DFT results

DFT-HSE06 gives LiTbSe₂ [R3̄m] a largest spin moment on one atom of 5.903 μB.
PET-OMat-S (machine-learned potential) predicts that a neutral Cd monovacancy (V_Cd) (site 2 of 8) in ordered CdS₀.₁₂₅Se₀.₁₂₅Te₀.₇₅ [Cm] (32 atoms per supercell, pure elements as reference) has a formation energy of 2.48 eV.